First-principles data

| Compound | Space group | Case | Functional | Remark | Result |
|---|---|---|---|---|---|
| SnSc$_{2}$MgO$_{6}$ | #164 | (10$\bar{1}$0) slab, 8.7 Å film | r2SCAN+D3(BJ)-ATM | - | E$_{surf}$ 1.01 J m⁻² |
| CoTi$_{3}$ | #44 | (100) slab, 5.7 Å film | DFT (PBEsol) | - | work function φ 3.63 eV |
| potassium dichloroiodate(I) | #194 | (11$\bar{2}$0) slab, 7.5 Å film | DFT (PBEsol) | - | E$_{surf}$ 0.09 J m⁻² |
| GaAgAuSc | - | (110)-cut slab, about 9 Å thick | BEEF-vdW | - | work function φ 4.23 eV |
| CdSb$_{6}$S$_{8}$I$_{4}$ | #2 | neutral antimony vacancy (VSb) (site 3 of 3), 38-atom cell, from the pure elements | DFT (PBEsol) | doubtful: this method may have relaxed the cell to another structure than the given one | E$_{f}$ 3.44 eV |
| Au$_{3}$PdZr$_{2}$ | #99 | - | vdW-DF-cx | - | density of states within about 0.4 eV of the Fermi energy 0.436 states/eV per atom |
| Zn$_{3}$Cu$_{2}$Y | #191 | substitutional titanium on the yttrium site (TiY), 1 in 6 | HSE06 hybrid DFT | - | density of states within about 0.4 eV of the Fermi energy 0.396 states/eV per atom |
| K₃ZnF₆ | I4/m | Cs_K defect (8-fold site), 1 out of 9 | DFT (PBEsol) | - | density of states within about 0.4 eV of the Fermi energy 0.659 states/eV per atom |